First-principles data

crystal; system; theory; remark; result
ring fragment cyclo[C(CHCH)CCCHCH] adsorbed on the Si-terminated NiSi2(111) facet; -; rev-vdW-DF2; -; "net adsorbate charge (Bader partitioning of the electron density) -2.35 e; ΔΦ upon adsorption (1 adsorbate per 1.15 nm²) -0.36 eV; wavenumber of the stiffest harmonic adsorbate mode 3121 cm⁻¹"
β-Si3N4(0001) surface terminated with 6.0 F and 6.0 NH per nm²; "etch step (*N)SiF3 + *Si-F → *N-*Si + SiF4(g), where the two that stay were already bonded before the step (SiF4 leaving, with a neighbour's F; once the site has reacted with 2 HF), 1.50 nm² cell"; r2SCAN+rVV10; "this method missed its lab check on barriers; a higher saddle may lie on the way; the product is barely a minimum; the saddle covers only part of the step"; barrier for the reverse step, starting from the adsorbed products 0.02 eV
F-for-O substitution at the (010)-plane 180° ferroelectric domain wall in o-phase (Pca2_1) Hf0.5Zr0.5O2; with the tetragonal pattern kept and the polar layers in register, cations ordered in planes that alternate along c, charge +1, defect at (0.25, 0.75, 0.25) of the non-polar parent's cell, 3-fold O site, one defect per 53 Å² of wall, wall moving with oxygen staying in its cation tetrahedron; r2SCAN+rVV10; not checked against measurements; domain-wall motion barrier without the defect, for the same wall area 0.141 eV
the aqueous cleavage of the Ge-Ge bond of GeF3-GeH3 (a cluster model of germanium) by water; 3 further explicit waters, in pure water, associative path; PBE0-D3(BJ)/SMD//B3LYP-D4; "this method missed its lab check; the change with temperature is unreliable; ωB97M-V's barriers for Ge and SiGe are far above those from measured etch rates"; "log₁₀(k_TST/s⁻¹) per bond (pure H₂O, 80 °C) -16.3; log₁₀(k_TST/s⁻¹) per bond (pure H₂O, 160 °C) -12.6"
the gas-phase dissociative electron attachment e⁻ + GeMe3(OAc) → GeMe3 + OAc⁻; -; r2SCAN-D4//ωB97X-D3(BJ); not checked against measurements; thermodynamic threshold (T = 0 K) 1.17 eV
SiF2 on an otherwise clean Co(0001) surface; coverage 1.19 per nm², intact; rev-vdW-DF2; -; d_min(Si_ads-Co_surf) 2.25 Å
atomic C on the Si-terminated tetragonal WSi2(112) surface; 1.2 C atoms/nm², most stable site; rev-vdW-DF2; -; "C local vibrational mode (LVM) frequency, lowest of three, host frozen 443 cm⁻¹; C vibrational frequency (second highest of three modes, frozen lattice) 521 cm⁻¹; highest of the three vibrational frequencies of C (host atoms fixed) 807 cm⁻¹"
amorphous In-Ga-Zn oxide (In:Ga:Zn = 4:2:3); "Zn atom (neighbours O at 1.90, 1.91, 2.07 and 2.42 Å; nearest metal Zn at 2.85 Å; 2.22 Å from the defect) at an O vacancy (charge +1; the missing O was bonded to 1 In, 1 Ga and 2 Zn; nearest metals Ga at 1.9 Å, Zn at 2.2 Å, Zn at 2.2 Å, In at 2.9 Å and Ga at 3.2 Å)"; r2SCAN; "a learned potential made the glass; this form is never the stable one in HSE06"; "s-orbital spin population in the atom's PAW sphere 0.010 electrons; p-orbital spin population in the atom's PAW sphere 0.019 electrons; d-orbital spin population in the atom's PAW sphere 0.009 electrons"